{"formula": "InGaP2", "sg": "P3m1", "xc": "PET-OMAD-S (machine-learned potential)", "elastic constant C44 [GPa]": 29.53}
{"formula": "Bi2FeAlO6", "sg": "R3, No. 146", "xc": "PET-OMat-S (machine-learned potential)", "elastic constant C44 [GPa]": 47.70, "Poisson's ratio (Hill average)": 0.293, "longitudinal speed of sound in a polycrystal [km/s]": 4.825, "transverse speed of sound in a polycrystal [km/s]": 2.609, "elastic Debye temperature [K]": 377.2}